{"formula": "hexagonal Nb4GaC2As", "sg": "No. 187", "xc": "r²SCAN", "Im ε_inter at ħω = 3 eV": 16, "Im ε_inter at ħω = 5 eV": 9.8}
{"formula": "tetragonal NH4K5Zn4Sn5S17", "sg": "No. 119", "xc": "r2SCAN+rVV10", "S 3p electron count per atom (filled states)": 4.9, "DOS-weighted average of E − E_VBM over occupied S 3p states [eV]": -1.78}
{"formula": "tetragonal V5MoRu2", "sg": "No. 139", "xc": "r²SCAN", "optical absorption per unit volume of a small spherical particle in water between 400 and 700 nm [μm²/μm³]": 8.1, "optical absorption per unit volume of a small spherical particle in water between 700 and 1350 nm [μm²/μm³]": 3.2}
{"formula": "Sr3PtAu", "sg": "Cmmm", "xc": "r²SCAN", "volume [A^3/atom]": 34.0}
{"formula": "K2PbUTe4", "sg": "P2/m", "xc": "HSE06", "calculated smallest direct gap [eV]": 1.60}
{"formula": "trigonal RbPbNpCl6", "sg": "No. 163", "case": "237Np Mössbauer spectrum", "xc": "r²SCAN", "neptunium isomer shift referenced to NpAl2 [mm/s]": 30}
{"formula": "triclinic C6H7Cl2N", "sg": "No. 2", "xc": "r2SCAN+rVV10 shifted to the HSE06 gap", "long-wavelength refractive index": 1.78, "high-frequency relative permittivity": 3.18, "index of refraction at 589 nm": 1.82, "long-wavelength Δn": 0.302, "double refraction for 589 nm light": 0.330, "Abbe number V_d": 26}
{"formula": "tetragonal Sr2Au4ZnGe3", "sg": "No. 115", "xc": "r²SCAN", "average partial charge on strontium by Bader partitioning [e]": 1.44, "average partial charge on gold by Bader partitioning [e]": -0.88, "average partial charge on zinc by Bader partitioning [e]": 0.36, "average partial charge on germanium by Bader partitioning [e]": 0.09}
{"formula": "orthorhombic CsRbGa2As2O7", "sg": "No. 44", "xc": "r²SCAN", "Cs 5p electron count per atom (filled states)": 5.9, "DOS-weighted average of E − E_VBM over occupied Cs 5p states [eV]": -6.98, "Rb 4p electron count per atom (filled states)": 6.0, "DOS-weighted average of E − E_VBM over occupied Rb 4p states [eV]": -9.61, "Ga 4s electron count per atom (filled states)": 0.5, "DOS-weighted average of E − E_VBM over occupied Ga 4s states [eV]": -6.17}
{"formula": "tetragonal Co2NiSi", "sg": "No. 123", "xc": "r²SCAN", "E_form [eV atom⁻¹]": -0.26}
{"formula": "orthorhombic MnSn3Te4", "sg": "No. 65", "xc": "r2SCAN+rVV10", "DOS at E_F with SOC [per eV per atom]": 0.006}
{"formula": "orthorhombic Cs2NaAlP2", "sg": "No. 72", "xc": "r2SCAN+rVV10", "m_e* [m0]": 0.61}